Simulation summary

- LiScTa (space group P63/mmc): r²SCAN electronic density of states near the Fermi level (within about 0.2 eV) 1.237 states/eV per atom
- La2FeAlO6 (space group P4/mmm), at 6 GPa: RPBE electronic density of states near the Fermi level (within about 0.2 eV) 0.267 states/eV per atom, spin polarization around the Fermi energy -56.26 %
- cubic TiC (space group Fm-3m), at the lattice parameters of HfC: GGA-PBE electronic density of states near the Fermi level (within about 0.2 eV) 0.177 states/eV per atom, average vF 5.334 10⁵ m/s, isotropic shear modulus μ (Hill approximation) 88.28 GPa, Hill Young's modulus EH 199.6 GPa, elastic stiffness constant C11 155.4 GPa, elastic stiffness constant C12 57.27 GPa [measured: unstrained TiC (NaCl type, Fm-3m): Young's modulus = 451 GPa (298 K); unstrained TiC (cubic, Fm-3m): shear modulus = 182 GPa (293 K, polycrystal average from single-crystal data)]
- trigonal GeVCSn (space group P3m1), at the lattice parameters of GeSiCSn: LAK electronic density of states near the Fermi level (within about 0.2 eV) 0.331 states/eV per atom, spin polarization around the Fermi energy 72.48 %, maximum local spin moment 1.466 μ_B